DFT results

[r²SCAN] CuSnO(AsO4) (C2/c), 119Sn Mössbauer spectrum: isomer shift (IS) at the Sn site relative to CaSnO3 or SnO2 = 0.09 mm/s, Mössbauer quadrupole splitting of tin = 1.22 mm/s, Sn-site Vzz = -14.3 ×10²¹ V/m², EFG asymmetry (Sn) = 0.42
[r2SCAN+rVV10] Y4SnTe3 (Cmmm), 119Sn Mössbauer spectrum: isomer shift (IS) at the Sn site relative to CaSnO3 or SnO2 = 1.84 mm/s, Mössbauer quadrupole splitting of tin = 0.07 mm/s, Sn-site Vzz = 0.75 ×10²¹ V/m², EFG asymmetry (Sn) = 0.99
[r²SCAN] Sn2GaIn5 (Pbam, No. 55), Mössbauer signal from 119Sn nuclei: isomer shift (IS) at the Sn site relative to CaSnO3 or SnO2 = 2.82 mm/s, Mössbauer quadrupole splitting of tin = 0.25 mm/s, Sn-site Vzz = -3.03 ×10²¹ V/m², EFG asymmetry (Sn) = 0.08
[r2SCAN+rVV10] SnY4SbN (Cmcm, No. 63), Mössbauer signal from 119Sn nuclei: isomer shift (IS) at the Sn site relative to CaSnO3 or SnO2 = 1.70 mm/s, Mössbauer quadrupole splitting of tin = 0.34 mm/s, Sn-site Vzz = -4.07 ×10²¹ V/m², EFG asymmetry (Sn) = 0.08
[r²SCAN] SnHf (P213, No. 198), Mössbauer signal from 119Sn nuclei: isomer shift (IS) at the Sn site relative to CaSnO3 or SnO2 = 1.87 mm/s, Mössbauer quadrupole splitting of tin = 0.99 mm/s, Sn-site Vzz = -11.9 ×10²¹ V/m², EFG asymmetry (Sn) = 0.00
[r²SCAN] SnGa6Mg (P4/mmm, No. 123), Mössbauer signal from 119Sn nuclei: isomer shift (IS) at the Sn site relative to CaSnO3 or SnO2 = 2.71 mm/s, Mössbauer quadrupole splitting of tin = -0.72 mm/s, Sn-site Vzz = 8.67 ×10²¹ V/m², EFG asymmetry (Sn) = 0.00
[r²SCAN] Y3Pt2Sn3 (P-62m), 119Sn Mössbauer spectrum: isomer shift (IS) at the Sn site relative to CaSnO3 or SnO2 = 2.02 mm/s, Mössbauer quadrupole splitting of tin = 0.79 mm/s, Sn-site Vzz = -9.17 ×10²¹ V/m², EFG asymmetry (Sn) = 0.52
[r²SCAN] SnAu2Ba5 (I4/mcm, No. 140), Mössbauer signal from 119Sn nuclei: isomer shift (IS) at the Sn site relative to CaSnO3 or SnO2 = 1.91 mm/s, Mössbauer quadrupole splitting of tin = 0.10 mm/s, Sn-site Vzz = -1.19 ×10²¹ V/m², EFG asymmetry (Sn) = 0.00
[r²SCAN] SnGe3 (P-4m2, No. 115), Mössbauer signal from 119Sn nuclei: isomer shift (IS) at the Sn site relative to CaSnO3 or SnO2 = 1.85 mm/s, Mössbauer quadrupole splitting of tin = 0.06 mm/s, Sn-site Vzz = -0.78 ×10²¹ V/m², EFG asymmetry (Sn) = 0.00
[r²SCAN] full-Heusler SnZrNi2, Mössbauer signal from 119Sn nuclei: isomer shift (IS) at the Sn site relative to CaSnO3 or SnO2 = 1.25 mm/s, Mössbauer quadrupole splitting of tin = 0.00 mm/s
[r²SCAN] Cs2SnP2O8 (P-3, No. 147), Mössbauer signal from 119Sn nuclei: isomer shift (IS) at the Sn site relative to CaSnO3 or SnO2 = -0.26 mm/s, Mössbauer quadrupole splitting of tin = -0.14 mm/s, Sn-site Vzz = 1.69 ×10²¹ V/m², EFG asymmetry (Sn) = 0.00
[r²SCAN] SnRh2Sc (I4/mmm, No. 139), Mössbauer signal from 119Sn nuclei: isomer shift (IS) at the Sn site relative to CaSnO3 or SnO2 = 1.38 mm/s, Mössbauer quadrupole splitting of tin = 0.09 mm/s, Sn-site Vzz = -1.14 ×10²¹ V/m², EFG asymmetry (Sn) = 0.00